Crystal  Symmetry  Method  Computed band gap [eV]  observed
wurtzite AlN  P63mc  r2SCANh  5.58  band gap 6.2 eV (wurtzite, 300 K, direct)